Simulation summary

We ran DFT-r2SCAN on monoclinic copper iron sulfide Cu$_2$FeS$_3$ in Cc, #9 and found that its modulus of rigidity is 21 GPa and its Young's modulus is 59 GPa.

We ran DFT-r2SCAN on Ba4PtCu3 in Amm2 and found that its modulus of rigidity is 11 GPa and its Young's modulus is 27 GPa.